DFT results

crystal  space group  functional  V/N [A^3/atom]
Be2Bi3PSi2  #5  r2SCAN  24.1